Simulation summary

HfPdSi (Pnma), neutral hydrogen interstitial defect (H_i), 24 atoms per supercell, pure elements as reference
functional: DFT-LDA
remark: doubtful: it includes the strain energy of another functional's geometry
formation energy E_f: -0.1 eV

AlCuTi (I4mm), gold on the copper site (Au_Cu), 1 out of 9
functional: HSE06 hybrid DFT
substitution energy E_sub: -0.5 eV

Ga2Ti5Zn (I4/mmm), (100) facet, 9.9 Å thick film
functional: HSE06 hybrid DFT
density of states N(E) averaged over approximately E_F ± 0.2 eV: 0.707 states/eV per atom

As2PTe3Y6 (P-1)
functional: r2SCAN meta-GGA
density of states N(E) averaged over approximately E_F ± 0.4 eV: 0.341 states/eV per atom

Ca3Ag7Zn2 (R-3m)
functional: r2SCAN+D3(BJ)
formation energy: -0.2 eV per atom

CaIrO3 (P6322), S substituting for O, 1 in 18
functional: r2SCAN+rVV10
density of states N(E) averaged over approximately E_F ± 0.4 eV: 0.392 states/eV per atom

WInO4 (P-3m1)
functional: HSE06 hybrid DFT
atomic volume: 19 Å³/atom

INaO6Sr2 (Fm-3m)
functional: DFT-LDA
atomic volume: 13 Å³/atom

AlFe2 (I41/amd), (001) facet, 5.6 Å thick film
functional: HSE06 hybrid DFT
remark: doubtful
electron work function: 4.4 eV

BaTeSe2 (C2/c), (001) surface, 10.8 Å film
functional: DFT (PBEsol)
ionization potential: 4.8 eV

SSe5Zr3 (P3m1), neutral sulfur vacancy (V_S), 36 atoms per supercell, pure elements as reference
functional: HSE06+D3(BJ)
remark: doubtful: it includes the strain energy of another functional's geometry
formation energy E_f: 4.7 eV

Br6CsKPb2 (Amm2)
functional: HSE12
remark: doubtful: it includes the strain energy of another functional's geometry
ΔH_mix relative to CsPbBr3 (Cmcm) and KPbBr3 (Cmcm): 0.501 meV atom⁻¹

AuIn2Pd (P-3m1), (10-10) facet, 14.5 Å thick film
functional: BEEF-vdW
density of states N(E) averaged over approximately E_F ± 0.2 eV: 0.411 states/eV per atom

CoGaSn (F-43m), copper on the gallium site (Cu_Ga), 1 out of 8
functional: OFR2
density of states N(E) averaged over approximately E_F ± 0.4 eV: 0.689 states/eV per atom

ordered InAs0.5Sb0.5 (P4/nmm), (101) facet, 8.5 Å thick film
functional: r2SCAN+D3(BJ)
electron work function: 4.1 eV

K3O14V5 (P31m), sulfur on the oxygen site (S_O) (site 1 of 4), 1 out of 28
functional: evGW@r2SCAN
calculated width of the largest electronic gap close to E_F: 4.754 eV
calculated highest occupied to lowest unoccupied eigenvalue gap: 4.754 eV